Simulation summary

ordered Ta$_{0.5}$Nb$_{0.5}$W$_{0.5}$Mo$_{0.5}$ [I4/mmm]
functional: PBEsol+DMFT
largest screened d-shell local moment in the paramagnetic phase: 0.047 Bohr magnetons
largest instantaneous d-shell moment m$_{inst}$: 1.738 Bohr magnetons
effective mass enhancement: 1.045

alpha-VIr [Cmmm]
functional: PBEsol+DMFT
largest screened d-shell local moment in the paramagnetic phase: 0.295 Bohr magnetons
largest instantaneous d-shell moment m$_{inst}$: 1.839 Bohr magnetons
effective mass enhancement: 1.336

gamma′-Co$_4$N, -2% [111] uniaxial strain
functional: PBEsol+DMFT
largest screened d-shell local moment in the paramagnetic phase: 1.706 Bohr magnetons
largest instantaneous d-shell moment m$_{inst}$: 1.912 Bohr magnetons

titanium iridium phosphide (TiIr$_5$P) [P4/mmm]
functional: PBEsol+DMFT
largest screened d-shell local moment in the paramagnetic phase: 0.000 Bohr magnetons
largest instantaneous d-shell moment m$_{inst}$: 1.553 Bohr magnetons
effective mass enhancement: 1.007

intermetallic Sc$_2$NiAg [P4/mmm]
functional: PBEsol+DMFT
largest screened d-shell local moment in the paramagnetic phase: 0.058 Bohr magnetons
largest instantaneous d-shell moment m$_{inst}$: 1.028 Bohr magnetons
effective mass enhancement: 1.084

tetragonal CuMgO2 [P4/mmm, tetragonal]
functional: PBEsol+DMFT
largest screened d-shell local moment in the paramagnetic phase: 0.290 Bohr magnetons
largest instantaneous d-shell moment m$_{inst}$: 0.820 Bohr magnetons
effective mass enhancement: 2.544

CuHfN2 [P3m1]
functional: PBEsol+DMFT
largest screened d-shell local moment in the paramagnetic phase: 0.020 Bohr magnetons
largest instantaneous d-shell moment m$_{inst}$: 0.421 Bohr magnetons
effective mass enhancement: 1.006

titanium nitride (Ti$_6$N) [P$\bar{3}$1m], (0001)-plane biaxial strain: +0.5%
functional: PBEsol+DMFT
largest screened d-shell local moment in the paramagnetic phase: 0.120 Bohr magnetons
largest instantaneous d-shell moment m$_{inst}$: 1.634 Bohr magnetons
effective mass enhancement: 1.236

lutetium zirconium titanium phosphide (LuZrTi$_2$P$_2$) [I4mm]
functional: PBEsol+DMFT
largest screened d-shell local moment in the paramagnetic phase: 0.237 Bohr magnetons
largest instantaneous d-shell moment m$_{inst}$: 1.645 Bohr magnetons
effective mass enhancement: 1.194

anti-CdI2-type Ti$_2$O, +2% [1$\bar{1}$00] uniaxial strain
functional: PBEsol+DMFT
largest screened d-shell local moment in the paramagnetic phase: 0.078 Bohr magnetons
largest instantaneous d-shell moment m$_{inst}$: 1.576 Bohr magnetons
effective mass enhancement: 1.224

intermetallic VMo$_2$ [I4/mmm]
functional: PBEsol+DMFT
largest screened d-shell local moment in the paramagnetic phase: 0.102 Bohr magnetons
largest instantaneous d-shell moment m$_{inst}$: 1.816 Bohr magnetons
effective mass enhancement: 1.153

Hf$_2$VCN$_2$ [Imm2], in the Hf$_2$TiCN$_2$ lattice
functional: PBEsol+DMFT
largest screened d-shell local moment in the paramagnetic phase: 0.940 Bohr magnetons
largest instantaneous d-shell moment m$_{inst}$: 1.967 Bohr magnetons
effective mass enhancement: 2.114